Computed values

At the HSE level, an O vacancy near the interface of nitrided SiO2 on 4H-SiC(11-20) (2.6 Å into the amorphous SiO2 from interface 1, at a site bonded to 2 Si) (remark: one site in one model; a metastable level; its rebonding leaves an atom further out short of a bond; not converged with the cell's size; a charge may be bound only by the small cell; this method missed its lab check; includes rebonding) shows a Franck–Condon level for +1 → +2 above the valence band top of 4H-SiC of -0.08 eV, a structural relaxation energy after vertical charging, q = +1 to q = +2 of 0.99 eV and a ΔQ between the relaxed geometries of charge states +2 and +1 of 8.6 amu^½ Å.